DFT results

* Y3ZrTi2N6 (C2/m): vdW-DF3-opt1 formation energy -1.95 eV/atom
* ordered CdGe0.5Sn1.5Se3 (C2/m): DFT-PBEsol density of states within about 0.4 eV of the Fermi level 0.179 states/eV per atom, highest zone-centre vibration of the computed cell 152.0 cm⁻¹